Within CCSD(T)//ωB97X-D3(BJ), gaseous BMe2(Me-amd) (name: (N,N'-dimethylacetamidinato)dimethylborane) (remark: not checked against measurements; the ion is at best metastable; a dipole-bound anion wouldn't show in this basis) is found to have an adiabatic EA of -0.64 eV.

Within PBEsol, Ir incorporated on the Ga sublattice in gallium(III) arsenide (charge +1, 1 unpaired electron) (remark: rough, as its electronic state depends on the k-points) is found to have an Ir–As interatomic distance (4 closest As neighbours) of 2.37 Å and a spring constant along the Ir–As axis for each of the 4 nearest As atoms of 9.6 eV/Å².

a Si dangling bond (backed by two N and one O) with added SH near the interface of Si4O5N2 on Si(001) (4.1 Å into the amorphous Si4O5N2 from interface 1) was studied in HSE06 (remark: one site in one model; the site was built around H, so may be tight; a lower structure may be missing; not checked against measurements), where its passivation reaction energy (negative if exothermic) exchanging atoms with orthorhombic S8 and H2 molecules (Fermi level at mid-gap of Si) equals 0.22 eV and its ΔE_rxn for passivation (H2S in, 1/2 H2 out, E_F at Si midgap, neg. = exothermic) equals 0.65 eV.

the gas-phase protolysis Ru(NH2)Cl3 + NH3 → Ru(NH2)2Cl2 + HCl was studied in ωB97X-D3(BJ), where its newly formed Ru–N bond distance in product 1 equals 1.82 Å, its Mayer bond index for the Ru-N bond formed in the first product equals 1.22, its Hirshfeld charge q(Ru) in the first product equals 0.57 e, its newly formed H–Cl bond distance in product 2 equals 1.28 Å and its Mayer bond index for the H-Cl bond formed in the second product equals 0.99.

Within r²SCAN, diffusion of the pair of substitutional As and a vacancy on Si sites along the Σ5 (310)[001] symmetric tilt grain boundary in fluorite NiSi2 (remark: not checked against measurements) is found to have an energy of the defect at the boundary minus that of the same defect in bulk NiSi2 of -0.47 eV.

Within harmonic transition-state theory on rev-vdW-DF2, the reaction Al(C2H5)3* → Al(C2H5)2* + C2H5* on Al/Sc-terminated Al3Sc(111) precovered with 6.9 Br per nm² (1.16 nm² cell) (remark: this method missed its lab check on clean surfaces' barriers; may be too fast, as any rise to the separated fragments isn't counted) is found to have a lg(k_fwd/s⁻¹) at 200 °C of 0.5, a lg(k_fwd/s⁻¹) at 300 °C of 2.6, a lg(k_fwd/s⁻¹) at 400 °C of 4.1 and a log10 of the reactive sticking probability at 300 °C, assuming no blocking by the layer of -10.3.

Within HSE06 ΔSCF on r²SCAN+rVV10 geometries, a Zr atom (bonded to 4 Cl, and to F of the surface) of intact adsorbed ZrCl4 on amorphous SiO2 with 4.1 F atoms/nm² (coverage 0.69 per nm²) (remark: not checked against measurements; one small patch, and a learned potential made the glass; the surface is metastable, as it has a lower form; less sure for a transition metal in a compound) is found to have a Zr 3d5/2 CLS relative to Zr coordinated to 4 Cl in an isolated ZrCl4 molecule of -0.65 eV.

Within RPBE + transition-state theory with a kT/h prefactor, a Ge dangling bond (backed by two Si and one Ge) near the interface of SiO2 on relaxed Si0.5Ge0.5(001) (0.5 Å into the Si0.5Ge0.5 from interface 2, total charge 0, reaction: Ge-H + HCl → Ge-Cl + H2) (remark: one path at one site in one model; the start differs between HSE06 and r2SCAN; not checked against measurements) is found to have a log10(k_f/s⁻¹) with zero-point energy correction at 125 °C of 7.4 and a log10(k_f/s⁻¹) with zero-point energy correction at 400 °C of 9.9.

Within HSE06, an O vacancy next to S incorporated on the O sublattice in zinc(II) oxide (net spin 1 μB at charge +1 and 0 μB at charge 0) (remark: one charge is never the lowest (negative U); from an extrapolated curve; such barriers missed their lab check, and real ones can be far lower) is found to have a classical barrier for electron capture at charge state +1 (configuration-coordinate diagram) of 0.00 eV.

Within DD-r²SCAN, Ta incorporated on the Hf sublattice next to Ga incorporated on the Hf sublattice in ordered Hf0.5Zr0.5O2 (space group Pc, monoclinic) (an ordered alloy, in its lowest form at each charge) (remark: not checked against measurements) is found to have a minimum principal component of the elastic dipole tensor for q = 0 (positive = expansive) of -10.3 eV, an intermediate eigenvalue of the elastic dipole tensor in charge state 0 (positive for lattice expansion) of -9.1 eV and an elastic dipole tensor, max. principal value (q = 0, > 0 for expansion) of -0.4 eV.

Within r²SCAN+rVV10, a single Re adatom on Si(111), with one F on each top Si atom (remark: the adatom is metastable, as it's lower once it enters or rearranges the surface; an idealized termination) is found to have a shortest distance to an Si atom at the most stable adsorption site of 2.29 Å, a height above the topmost atom of the clean surface at the most stable adsorption site of -1.25 Å, a Bader charge at the lowest-energy site of -0.74 e and an adatom local spin magnetic moment, magnitude, by Hirshfeld analysis at the energetically most favorable site of 0.63 μ_B.

an O vacancy holding one H in amorphous In-Ti oxide (In:Ti = 5:1) (mean over sites, Fermi level at the conduction band minimum, against ½O2 and ½H2) was studied in HSE06 (remark: a learned potential made the glass; not checked against measurements; single trapped electrons weren't searched, and may be lower in hybrids), where its E_form, charge state +1 equals 3.04 eV.

Within harmonic transition-state theory on RPBE//rev-vdW-DF2, Ir(CH2CHCHCH2)_ads → Ir_ads + CH2CHCHCH2_ads on iridium (100) is found to have a lg(k_fwd/s⁻¹) at 200 °C of 0.7, a lg(k_fwd/s⁻¹) at 300 °C of 2.8, a lg(k_fwd/s⁻¹) at 400 °C of 4.3 and a log10 of the reverse rate coefficient in s⁻¹ per surface site at 300 °C, for unit coverages of the reacting species of 3.5.

Within r²SCAN-D4//ωB97X-D3(BJ), the gas-phase abstraction Ru(CH3)Cp(CO)2 + Cl → Ru(CH2)Cp(CO)2 + HCl (remark: the same calculation in ωB97M-V missed its lab check on transition metals' reaction enthalpies) is found to have a heat of reaction ΔH at 298 K of -31.1 kJ mol⁻¹.

Within RPBE, interfacial Co at coincident Ir(111)/TiN(001) (one solute atom per 1.02 nm², matched at 16:11 surface cells, rotated by 4.3°, TiN strained by 3.6% and 0.3%) (remark: the same calculation in r2SCAN missed its lab check; an idealized interface, with no sites tried inside the TiN) is found to have a Rice-Wang strengthening energy per solute atom (positive = strengthening, negative = embrittling), solute remaining on the TiN surface of 2.61 eV.

atomic O adsorbed on Al-terminated Ni2Al3(10-11) was studied in r²SCAN+rVV10//rev-vdW-DF2 (remark: the same calculation in rev-vdW-DF2 missed its lab check), where its formation energy w.r.t. H2O(g) + H2(g) equals -2.28 eV.